First-principles data

| crystal | symmetry | case | theory | Bader charge of the Gd atom (defect charge 0) [e] |
|---|---|---|---|---|
| InAl3P4 | P-43m | Gd on In's site, an ordered alloy | r2SCAN | 1.73 |